First-principles data

compound, case, method, remark, electric quadrupole coupling constant C_Q of the O-17 nucleus [MHz], asymmetry parameter η of the electric field gradient tensor
amorphous InGaZnO4, "O atom (bonded to 2 In and 2 Zn; 3.13 Å from the defect) at an O vacancy holding one H (charge +1; as H on metal; the missing O was bonded to 2 In and 2 Zn; nearest metals Zn at 1.9 Å, In at 2.0 Å, In at 2.4 Å, Zn at 2.5 Å and Zn at 3.8 Å)", DFT (r2SCAN), such values missed their lab check; a learned potential made the glass, -3.21, 0.07